DFT results

compound  case  theory  remark  result
OH-terminated amorphous Al2O3 (7.2 OH nm⁻²)  bis(2,4-dimethylpentadienyl)ruthenium adsorbed, 2.22 nm² surface unit cell, gas-phase pressure of 10 Pa  transition-state theory on rev-vdW-DF2//r2SCAN+rVV10  not checked against measurements; one patch of a glass that a learned potential made; the slab has a lower form  log₁₀ of the equilibrium fractional surface coverage of the undissociated molecule at 250 °C, reactions excluded -5.2
Co(0001) (clean surface)  HfCl4 adsorbed on a full inhibitor layer of trimethoxy(propyl)silane (bound by Si(nPr)(OMe)3 → SiC6H15O3* + ½ H2; 1.4 per nm²), less one molecule per cell,, 1.47 nm² surface unit cell, gas-phase pressure of 10 Pa  transition-state theory on r2SCAN+rVV10  not checked against measurements; the inhibitors move aside, over an unknown barrier; with estimated vibrations  log₁₀ of the equilibrium fractional surface coverage of the undissociated molecule at 250 °C, reactions excluded 0.0
distorted cubic TaN(100), bare  reaction HfCpCl3 → Hf(C5H5)Cl2* + Cl* (HfCpCl3 = trichloro(cyclopentadienyl)hafnium), simulation cell cross-section 1.54 nm²  RPBE//r2SCAN+rVV10  r2SCAN+rVV10 missed its lab check on barriers; a structure isn't fully relaxed; its electronic state is in doubt; the ideal slab's distortion is peculiar to this cell  surface reaction barrier starting from the adsorbed state 0.88 eV; TS energy relative to separated reactants -0.29 eV
(0001) facet of wurtzite-type ZnO bearing 5.6 bridging hydroxyl (OH) groups per square nanometer  HfCl4 adsorbed on a full inhibitor layer of (dimethylamino)trimethylsilane (bound by SiMe3(NMe2) + H* → SiC3H9* + C2H7N; 2.8 per nm²), less one molecule per cell,, 1.44 nm² surface unit cell, gas-phase pressure of 10 Pa  transition-state theory on ωB97M-V//r2SCAN+rVV10  not checked against measurements; the polar slab has an unscreened field; with estimated vibrations  log₁₀ of the equilibrium fractional surface coverage of the undissociated molecule at 250 °C, reactions excluded 0.0
amorphous HfO2 with 6.7 OH per nm²  reaction O-[C3H9Si]* + GaMe3 → O-GaMe2* + [C3H9Si]Me (GaMe3 = trimethylgallium) at a full inhibitor layer of (dimethylamino)trimethylsilane (bound by SiMe3(NMe2) + H* → SiC3H9* + C2H7N; 2.5 per nm²), 1.19 nm² cell, gas at 10 Pa  transition-state theory on optB88-vdW//r2SCAN+rVV10  not checked against measurements; one patch of a glass that a learned potential made; with estimated vibrations  log10 of the net rate per site in s⁻¹ at 150 °C, ignoring competing reactions -24.1; log10 of the net rate per site in s⁻¹ at 250 °C, ignoring competing reactions -20.1; log10 of the net rate per site in s⁻¹ at 350 °C, ignoring competing reactions -17.4
amorphous SiO2 with 4.1 F per nm²  reaction F* + MoOCl4 → Cl* + MoOFCl3, 1.45 nm² cell, gas at 10 Pa  transition-state theory on r2SCAN+rVV10  this method missed its lab check on sticking probabilities; a higher saddle may lie on the way; one patch of a glass that a learned potential made; the slab has a lower form  activation energy for reaction out of the adsorbed state from the Arrhenius equation at 250 °C 1.26 eV; lg(A/s⁻¹) for the forward reaction of the adsorbed reactant, T = 250 °C 12.1; log10 k_fwd (k_fwd in s⁻¹, adsorbed reactant) at 250 °C -0.1; log10 of the rate constant of the reverse reaction in s⁻¹ at 250 °C 6.5; log10 of the reactive sticking coefficient at 250 °C -11.4
Si(100)-(2×1), with one OH and one H on each dimer, and every OH on the same side of the row  reaction Si-H* + MoCl5 → Si-Cl* + MoHCl4 at a full inhibitor layer of (dimethylamino)trimethylsilane (bound by SiMe3(NMe2) + H* → SiC3H9* + C2H7N; 3.4 per nm²), 1.18 nm² cell  optB88-vdW//r2SCAN+rVV10  not checked against measurements; from a constrained structure, not a true saddle  TS energy relative to separated reactants 3.22 eV; surface reaction barrier starting from the adsorbed state 4.03 eV; ΔE_TS, inhibited minus uninhibited surface, each at its best site 3.64 eV
amorphous MoO3 with 4.1 × 10¹⁴ OH/cm² (model of Mo native oxide)  reaction MoCl5 → MoCl4* + Cl* at a full inhibitor layer of bis(dimethylamino)dimethylsilane (bound by SiMe2(NMe2)2 + H* → SiC4H12N* + C2H7N; 2.0 per nm²), less one molecule per cell,, 1.46 nm² surface unit cell, gas-phase pressure of 10 Pa  transition-state theory on r2SCAN+rVV10  not checked against measurements; one patch of a glass that a learned potential made; the reference layer relaxed to a lower form; the top may be a constrained point on the way into the layer; with estimated vibrations  lg(A/s⁻¹) for the forward reaction of the adsorbed reactant, T = 400 °C 13.2; log10 k_fwd (k_fwd in s⁻¹, adsorbed reactant) at 400 °C 6.2
Ru(10-10) (clean surface)  bis(ethylcyclopentadienyl)ruthenium adsorbed on a full inhibitor layer of aniline (bound by aniline → C6H6N* + ½ H2; 3.3 per nm²), less one molecule per cell,, simulation cell cross-section 0.92 nm²  transition-state theory on rev-vdW-DF2//r2SCAN+rVV10  not checked against measurements; crowded by its periodic images; its electronic state is in doubt; r2SCAN+rVV10's magnetism here may be an artefact; with estimated vibrations  E_a(molecular desorption, 250 °C) in the Arrhenius rate law 1.00 eV; log10 of the first-order rate constant for molecular desorption in s⁻¹ at 150 °C 6.3; log10 of the first-order rate constant for molecular desorption in s⁻¹ at 250 °C 8.6; log10 of the first-order rate constant for molecular desorption in s⁻¹ at 350 °C 10.1
clean (100) surface of TiN  bis(ethylcyclopentadienyl)ruthenium adsorbed on a full inhibitor layer of (dimethylamino)dimethyl(octyl)silane (bound by SiMe2(nOct)(NMe2) → SiC12H28N* + ½ H2; 1.1 per nm²), less one molecule per cell,, simulation cell cross-section 1.78 nm²  rev-vdW-DF2//r2SCAN+rVV10  not checked against measurements; its electronic state is in doubt  molecular E_ads, negative for exothermic adsorption -1.09 eV
amorphous Ta2O5 with 4.7 OH per nm², carrying the product of Ru(PhEt)(Et-chd) → RuC8H12* + C8H10* (and then C8H10 leaves to the gas)  reaction Ru(Et-chd)* + H2 → RuH(Et-chd·H)*, simulation cell cross-section 1.27 nm²  r2SCAN+rVV10  not checked against measurements; one patch of a glass that a learned potential made; the path runs on past a lower product; the precursor's own reaction is doubtful; the slab has a lower form  reaction energy from the separated reactants to the adsorbed products 0.50 eV
amorphous WO3 with 4.1 OH per nm² (a model of tungsten's native oxide)  H2 adsorbed on a full inhibitor layer of ethanol (bound by EtOH + OH* → C2H5O* + H2O; 3.4 per nm²), 1.46 nm² cell, gas at 10 Pa  transition-state theory on rev-vdW-DF2//r2SCAN+rVV10  r2SCAN+rVV10 missed its lab check on layers' densities and losses; one patch of a glass that a learned potential made  log₁₀ of the equilibrium fractional surface coverage of the undissociated molecule at 250 °C, reactions excluded -7.4
bare cubic TaN(100), distorted versus amorphous HfO2 with 6.7 OH per nm²  initial uptake of tetrakis(dimethylamido)hafnium with no inhibitor, precursor gas at 10 Pa  transition-state theory on optB88-vdW//r2SCAN+rVV10 (no better than guessing on published processes)  r2SCAN+rVV10 missed its lab check on sticking probabilities; first steps on ideal surfaces, not a film's selectivity; one patch of a glass that a learned potential made; this approach missed its lab check on selectivity; uptake on TaN(100) may be too high  log10(rate on TaN(100) / rate on HfO2) at 150 °C 0.0; log10(rate on TaN(100) / rate on HfO2) at 250 °C 0.0; log10(rate on TaN(100) / rate on HfO2) at 350 °C 0.0
bare W(110)  reaction Mo(NMe2)4 → C8H23MoN4* + H* (by C-H scission; Mo(NMe2)4 = tetrakis(dimethylamido)molybdenum) at a full inhibitor layer of aniline (bound by aniline → C6H6N* + ½ H2; 2.7 per nm²), 1.48 nm² cell  r2SCAN+rVV10  the inhibitors move aside, over an unknown barrier  r‡(C–H) for the reacting atoms 1.73 Å; r‡(H–W) for the reacting atoms 2.13 Å; r‡(C–W) for the reacting atoms 3.13 Å
bare CoSi2(111), ending in a Si-Co-Si trilayer  tricarbonyl(trimethylenemethane)ruthenium adsorbed, 1.10 nm² cell  r2SCAN+rVV10  not checked against measurements; a lower, reacted state exists; includes a rearrangement of the surface; the adsorbed molecule has a nearly broken bond  molecular E_ads, negative for exothermic adsorption -3.16 eV
amorphous TiO2 surface with an OH density of 4.1 nm⁻² and chemisorbed O-MoO2(acac)* formed when MoO2(acac)2 reacts at O-H* and releases Hacac  reaction MoO2(acac)* + H2 → MoHO2* + Hacac, simulation cell cross-section 1.46 nm²  optB88-vdW//r2SCAN+rVV10  not checked against measurements; one patch of a glass that a learned potential made; the precursor's own reaction is doubtful  reaction energy from the separated reactants to the adsorbed products 0.72 eV; overall energy change of reaction from isolated reactants to isolated products 2.16 eV; desorption energy of the gaseous by-product 1.44 eV
OH-terminated wz-CoO(0001), 5.7 bridge-bonded OH per nm², a model for cobalt's native oxide  reaction O-H* + HfCl4 → O-HfCl3* + HCl at a full inhibitor layer of 3-hexyne (bound by hexyne + H* → C6H11*; 2.8 per nm²), less one molecule per cell,, 1.40 nm² surface unit cell, gas-phase pressure of 10 Pa  transition-state theory on HSE06-D3(BJ)//r2SCAN+rVV10  not checked against measurements; from a constrained structure, not a true saddle; the products lie above the transition state; with estimated vibrations  activation energy for reaction out of the adsorbed state from the Arrhenius equation at 250 °C 1.15 eV; log10 k_fwd (k_fwd in s⁻¹, adsorbed reactant) at 250 °C 2.0; log10 of the reactive sticking coefficient at 250 °C 0.0
Cu(111) (clean surface)  reaction [C8H17O3P]H* + Ru(EtCp)2 → [C8H17O3P]Ru(EtCp)* + EtCpH (Ru(EtCp)2 = bis(ethylcyclopentadienyl)ruthenium) at a full inhibitor layer of octylphosphonic acid (bound by OctPO3H2 → PC8H18O3* + ½ H2; 5.4 per nm²), less one molecule per cell,, 1.48 nm² surface unit cell, gas-phase pressure of 10 Pa  transition-state theory on r2SCAN+rVV10  not checked against measurements; from a constrained structure, not a true saddle; the reference layer relaxed to a lower form; with estimated vibrations  lg(A/s⁻¹) for the forward reaction of the adsorbed reactant, T = 250 °C 13.9; log10 k_fwd (k_fwd in s⁻¹, adsorbed reactant) at 250 °C -56.1
Mo(110) (clean surface)  reaction Si(OH)(OtBu)3 → Si(OtBu)3* + OH* (Si(OH)(OtBu)3 = tris(tert-butoxy)(hydroxy)silane) at a full inhibitor layer of (dimethylamino)trimethylsilane (bound by SiMe3(NMe2) → SiC5H14N* + ½ H2; 2.0 per nm²), less one molecule per cell,, 1.54 nm² surface unit cell, gas-phase pressure of 10 Pa  transition-state theory on r2SCAN+rVV10  not checked against measurements; from a constrained structure, not a true saddle; with estimated vibrations  activation energy for reaction out of the adsorbed state from the Arrhenius equation at 250 °C 1.02 eV; lg(A/s⁻¹) for the forward reaction of the adsorbed reactant, T = 250 °C 13.1; log10 k_fwd (k_fwd in s⁻¹, adsorbed reactant) at 250 °C 3.2; log10 of the rate constant of the reverse reaction in s⁻¹ at 250 °C 2.9; log10 of the forward rate per site in s⁻¹ at 250 °C, ignoring the reverse reaction -0.1
clean (110) surface of NiAl  reaction MoO2Cl2 → MoOCl2* + O* at a full inhibitor layer of butanethiol (bound by BuSH → C4H9S* + ½ H2; 6.5 per nm²), less one molecule per cell,, 0.92 nm² surface unit cell, gas-phase pressure of 10 Pa  transition-state theory on rev-vdW-DF2//r2SCAN+rVV10  not checked against measurements; from a constrained structure, not a true saddle; the adsorbed precursor is ionized, so this holds only at about one per cell; the inhibitors move aside, over an unknown barrier; the rate leaves out the wait in a deeper state, so may be far too fast; the reference layer relaxed to a lower form; the top may be a constrained point on the way into the layer; with estimated vibrations  log10 k_fwd (k_fwd in s⁻¹, adsorbed reactant) at 400 °C 4.7
bare Ir(111)  reaction [C5H14NSi]* + MoO2Cl2 → Cl* + [C5H14NSi]MoO2Cl* at a full inhibitor layer of (dimethylamino)trimethylsilane (bound by SiMe3(NMe2) → SiC5H14N* + ½ H2; 1.9 per nm²), 1.59 nm² cell  optB88-vdW//r2SCAN+rVV10  not checked against measurements  reaction energy from the separated reactants to the adsorbed products -0.10 eV
β-Si3N4(0001) with 6.0 OH and 6.0 NH per nm², carrying the product of O-H* + Ru(cymene)(chd) → O-Ru(cymene)(chd·H)*  reaction Ru(cymene)(chd·H)* + H2 → RuH(cymene)(chd·H)* + H* (with that H on an atom that held the fragment), 1.50 nm² cell, gas at 10 Pa  transition-state theory on rev-vdW-DF2//r2SCAN+rVV10  not checked against measurements; a lower path may exist; the slab has a lower form; with estimated vibrations  log10 k_fwd (k_fwd in s⁻¹, adsorbed reactant) at 250 °C 2.8
Cu2O(100) with 5.6 bridging OH per nm² (a model of copper's native oxide), carrying the product of O-H* + Ru(dmpd)2 → O-Ru(dmpd)* + Hdmpd  reaction Ru(dmpd)* + H2 → RuH* + Hdmpd, 1.43 nm² cell, gas at 10 Pa  transition-state theory on rev-vdW-DF2//r2SCAN+rVV10  not checked against measurements; a spin crossing wasn't calculated; the precursor's own reaction is doubtful; the reference surface relaxed to a lower form  log10 of the rate constant of the reverse reaction in s⁻¹ at 250 °C 11.7
hydroxylated monoclinic ZrO2(-111), with 4.5 bridging OH per nm², carrying the product of Mo(PhEt)2 → Mo(PhEt)* + PhEt  H2 adsorbed, 1.33 nm² cell  transition-state theory on rev-vdW-DF2//r2SCAN+rVV10  not checked against measurements; the precursor's own reaction is doubtful  E_a(molecular desorption, 250 °C) in the Arrhenius rate law 0.11 eV; log10 of the first-order rate constant for molecular desorption in s⁻¹ at 150 °C 12.6; log10 of the first-order rate constant for molecular desorption in s⁻¹ at 250 °C 12.9; log10 of the first-order rate constant for molecular desorption in s⁻¹ at 350 °C 13.0; log10 of the first-order rate constant for molecular desorption in s⁻¹ at 450 °C 13.1